Computed values

Crystal; Case; Theory; Remark; Result
amorphous WO3 with 4.1 OH/nm² (model of the native oxide on W); bis(ethylbenzene)molybdenum adsorbed, supercell area of 1.46 nm²; transition-state theory on optB88-vdW//r2SCAN+rVV10; "not checked against measurements; an electron probably moves on adsorption; one patch of a glass that a learned potential made; the adsorbed molecule is an ion"; "k_B T² d ln k_des/dT for molecular desorption at 250 °C 1.76 eV; decadic logarithm of the molecular desorption rate constant in s⁻¹ at 150 °C -2.7; decadic logarithm of the molecular desorption rate constant in s⁻¹ at 250 °C 1.3; decadic logarithm of the molecular desorption rate constant in s⁻¹ at 350 °C 4.0; decadic logarithm of the molecular desorption rate constant in s⁻¹ at 450 °C 6.0"
Ge(100)-(2×1), with one H on each dimer atom; reaction Ge-H* + AsH3 → Ge-AsH2* + H2, 1.28 nm² cell; rev-vdW-DF2//r2SCAN+rVV10; not checked against measurements; "adsorbed-product state energy with respect to the isolated reactants -0.58 eV; ΔE, separated reactants → separated products -0.56 eV; energy required to desorb the gaseous product 0.02 eV"
amorphous HfO2 with 6.7 OH per nm²; "reaction O-H* + HfCp(OMe)3 → O-Hf(OMe)3* + CpH (HfCp(OMe)3 = (cyclopentadienyl)trimethoxohafnium) at a full inhibitor layer of aniline (bound by aniline + OH* → C6H6N* + H2O; 4.2 per nm²), 1.19 nm² cell, gas at 10 Pa"; transition-state theory on HSE06-D3(BJ)//r2SCAN+rVV10; "not checked against measurements; from a constrained structure, not a true saddle; one patch of a glass that a learned potential made; the final products' energy is unknown; with estimated vibrations"; "log10 of the net rate per site in s⁻¹ at 150 °C, ignoring competing reactions -44.8; log10 of the net rate per site in s⁻¹ at 250 °C, ignoring competing reactions -37.6; log10 of the net rate per site in s⁻¹ at 350 °C, ignoring competing reactions -32.7"
bare Cu(111); "tris(tert-butoxy)(hydroxy)silane adsorbed on a full inhibitor layer of butanethiol (bound by BuSH → C4H9S* + ½ H2; 6.1 per nm²), less one molecule per cell,, 1.48 nm² cell, gas at 10 Pa"; transition-state theory on r2SCAN+rVV10; "not checked against measurements; with estimated vibrations"; log10 θ_eq of the intact molecule at 250 °C, neglecting reactions -10.6